{"compound": "α-cristobalite SiO2(101) with 4.9 single silanols per nm²", "system": "band of the umbrella of CH3 bonded to N (6 modes per cell) at the reacting site after the step O-H* + HfCp(NMe2)3 → O-Hf(NMe2)3* + CpH, 1.6 nm² cell", "method": "DFT (PBEsol)", "remark": "not checked against measurements; the product may have lower forms; rough, from few k-points", "in-plane infrared intensity Ix + Iy per cell [km/mol]": 31}